Computed values

HSE run on monoclinic ZrO2 (P21/c), Sc on Zr's site, charge 0, spin 1/2, about C1 symmetry, nucleus: O with 3 Zr at 2.04 to 2.18 Å, 2.82 Å from the atom with the most spin (remark: a lower, rearranged state exists) finished: ¹⁷O A-tensor eigenvalue of smallest magnitude = 0.35 MHz, principal component of A(¹⁷O) with the second-largest magnitude = 0.74 MHz, largest-magnitude principal value of the ¹⁷O hyperfine tensor = -21.5 MHz, core spin-polarisation contribution to A_iso(¹⁷O) = 6.15 MHz